NaLiMnI2Br2 in C2 by DFT-PBEsol -> formation energy per atom -1.13 eV per atom